Simulation summary

formula & case & theory & remark & projectile force F_proj [eV/Å] & projectile–Cl nearest-neighbor distance [Å] & depth of the incident particle beneath the highest host atom (negative when above) [Å] & projectile's kinetic energy [eV] \\
\hline
Si(100)-(2×1):Cl with one Cl per dimer Si atom & one impact of a neutral 75 eV Ar atom, at the instant of maximum force on the projectile, normal incidence onto a 0 K slab, aimed 0.1 Å from the highest Si, flight line 0.75 Å from Cl (1.9 Å above the top) and 0.10 Å from Si (at the top) & r2SCAN molecular dynamics & one trajectory, not a mean & 70.2 & 1.35 & -2.80 & 41.59 \\